DFT results

Within GGA-PBEsol, Sb_Sn in ordered BaIrSn₀.₅Si₀.₅ (P4mm) (substitution level 1/4) is found to have a substitution energy of -0.26 eV. Sb_Pb in Rb₂CdPb (Cmcm) (substitution level 1/8) was studied in GGA-PBEsol (remark: doubtful), where its substitution energy equals -0.77 eV. Within r²SCAN, Co_Zn in Hf₄ZnN₃ (P6₃/mmc) (substitution level 1/6) is found to have a substitution energy of 1.01 eV. Within PET-OMat-S (machine-learned potential), Ni_Au in SrAuP (P6₃/mmc) (substitution level 1/8) is found to have a substitution energy of 0.21 eV. Within GGA-PBEsol, Os substituting for Fe in FeAl (Pm-3m) (1 in 16) is found to have a substitution energy of 0.14 eV. Si_B in Ga₂AlBN₄ (P4̄2m) (substitution level 1/4) was studied in r²SCAN+SOC, where its substitution energy equals 0.68 eV. Within N12, Ti substituting for In in Cu2InAlS2Se2 (P1) (1 in 4) (remark: doubtful: it includes the strain energy of another functional's geometry) is found to have a substitution energy of -0.68 eV. Sb_S in ordered NbWS₀.₅Te₃.₅ (P3m1) (substitution level 1/4) was studied in MACE-MPA-0 (machine-learned potential) (remark: doubtful: it includes the strain energy of another functional's geometry), where its substitution energy equals 1.66 eV. Within HSE, Zn_As in silver tetrathioarsenate (Pmn2₁) (substitution level 1/4) (remark: doubtful: it includes the strain energy of another functional's geometry) is found to have a substitution energy of 2.27 eV. Within OFR2, Ag_Ta in L12 TaRh₃ (Pm3̄m) (substitution level 1/8) (remark: doubtful: it includes the strain energy of another functional's geometry) is found to have a substitution energy of 3.51 eV. O_S in ordered Cs₁.₅K₀.₅S (P4̄m2) (substitution level 1/8) was studied in GGA-PBEsol, where its substitution energy equals 0.36 eV. Sn_In in Zr₃InC (Cmcm) (substitution level 1/6) was studied in WC (remark: doubtful: it includes the strain energy of another functional's geometry), where its substitution energy equals -0.79 eV.